NiSnBi intermetallic [R-3m, No. 166], (11-20) slab, slab thickness = 6.4 Å
functional: r2SCAN
remark: doubtful
average DOS within approximately ±0.2 eV of the Fermi level: 0.580 states/eV per atom

Sc3MnC3 (scandium manganese carbide) [Cmcm, No. 63], (001) slab, slab thickness = 11.7 Å
functional: PBEsol
average DOS within approximately ±0.2 eV of the Fermi level: 0.564 states/eV per atom

SrCu intermetallic [R-3m, No. 166], (11-20) slab, slab thickness = 4.3 Å
functional: BEEF-vdW
remark: doubtful
average DOS within approximately ±0.2 eV of the Fermi level: 0.512 states/eV per atom

Y2ZrSb3 (yttrium zirconium antimonide) [I4/mmm, No. 139], (110) slab, slab thickness = 12.0 Å
functional: HSE06
average DOS within approximately ±0.2 eV of the Fermi level: 0.278 states/eV per atom

MgTiCuIn intermetallic [P4mm, No. 99]
functional: r²SCAN+rVV10
average DOS within approximately ±0.2 eV of the Fermi level: 0.702 states/eV per atom
⟨vF⟩: 3.007 10⁵ m/s

MnCo intermetallic [Pmma, No. 51]
functional: PBEsol
average DOS within approximately ±0.2 eV of the Fermi level: 0.971 states/eV per atom
⟨vF⟩: 2.808 10⁵ m/s

Ru2Al3 intermetallic [I4/mmm, No. 139]
functional: LDA
average DOS within approximately ±0.2 eV of the Fermi level: 0.277 states/eV per atom

Sr2PtZn intermetallic [P21/m, No. 11], (100) slab, slab thickness = 17.3 Å
functional: HISS
average DOS within approximately ±0.2 eV of the Fermi level: 0.424 states/eV per atom

Ti6Ru5Ir intermetallic [Immm, No. 71], (001) slab, slab thickness = 6.5 Å
functional: r2SCAN
average DOS within approximately ±0.2 eV of the Fermi level: 0.721 states/eV per atom

LaZnGa3 intermetallic [P21/m, No. 11], (001) slab, slab thickness = 22.8 Å
functional: BEEF-vdW
average DOS within approximately ±0.2 eV of the Fermi level: 0.359 states/eV per atom

CeOsSi3 (cerium osmium silicide) [I4mm, No. 107], (100) slab, slab thickness = 12.5 Å
functional: mBEEF
average DOS within approximately ±0.2 eV of the Fermi level: 0.852 states/eV per atom

Zr3Ti3Ge2Si [P-62m], (10-10) surface, 18.2 Å film
functional: HISS
average DOS within approximately ±0.2 eV of the Fermi level: 0.459 states/eV per atom

TiCoSn intermetallic [Pnma, No. 62], (100) slab, slab thickness = 12.4 Å
functional: r²SCAN+rVV10
average DOS within approximately ±0.2 eV of the Fermi level: 0.576 states/eV per atom

CaY2Ag6 intermetallic [P6/mmm, No. 191], (10-10) slab, slab thickness = 21.0 Å
functional: PBEsol
average DOS within approximately ±0.2 eV of the Fermi level: 0.689 states/eV per atom

Pt3CuAl6 intermetallic [P3m1, No. 156], (11-20) slab, slab thickness = 4.2 Å
functional: r2SCAN
remark: doubtful
average DOS within approximately ±0.2 eV of the Fermi level: 0.389 states/eV per atom

(0001)-oriented Ir surface [R-3m, No. 166], slab thickness = 13.3 Å
functional: r2SCAN
average DOS within approximately ±0.2 eV of the Fermi level: 1.147 states/eV per atom

Hf4ZnGa [P4/mcc], (101) surface, 8.1 Å film
functional: rev-vdW-DF2
average DOS within approximately ±0.2 eV of the Fermi level: 1.110 states/eV per atom

HfZr2Rh3, (001) film, about 15 Å thick (on the ordered crystal's own axes)
functional: rev-vdW-DF2
average DOS within approximately ±0.2 eV of the Fermi level: 0.555 states/eV per atom

RhPtGe2 (rhodium platinum germanide) [Pmn21, No. 31]
functional: LDA
average DOS within approximately ±0.2 eV of the Fermi level: 0.196 states/eV per atom

AgSn2Bi [Cmcm], (001) surface, 8.5 Å film
functional: HSE06
average DOS within approximately ±0.2 eV of the Fermi level: 0.472 states/eV per atom

NpSb [Fm-3m], (001) surface, 18.4 Å film
functional: PBEsol
average DOS within approximately ±0.2 eV of the Fermi level: 4.103 states/eV per atom
near-EF spin polarization: 96.18 %
largest atomic spin magnetic moment: 3.634 μ_B

TaTi2O6 (tantalum titanium oxide) [P42/mnm, No. 136], (001) slab, slab thickness = 13.4 Å
functional: r2SCAN
average DOS within approximately ±0.2 eV of the Fermi level: 0.238 states/eV per atom
near-EF spin polarization: 82.24 %
largest atomic spin magnetic moment: 0.502 μ_B

(100)-oriented LaRhPF surface [P4/nmm, No. 129], slab thickness = 9.7 Å
functional: PBEsol
average DOS within approximately ±0.2 eV of the Fermi level: 0.315 states/eV per atom

1T-PdSe2 [P-3m1, No. 164]
functional: rMGGAC
average DOS within approximately ±0.2 eV of the Fermi level: 0.343 states/eV per atom
⟨vF⟩: 4.643 10⁵ m/s